Calculated properties

HgSnSTe (P4/mmm) | MACE-MPA-0 (machine-learned potential) | V/N 27.8 Å³/atom
magnesium palladium arsenide (Mg3Pd3As4) (P-43m), +0.8% uniaxial strain along [111] | DFT (PBE) | calculated band gap E_g 0.00 eV
GeBi2Ga2Te7 (P-3m1) | DFT-LDA (remark: doubtful: it includes the strain energy of another functional's geometry) | ΔH_f -0.10 eV atom⁻¹
zirconium vanadium silicide (ZrV3Si4) (Pm) | DFT-LDA | density of states within about 0.2 eV of the Fermi energy 0.807 states/eV per atom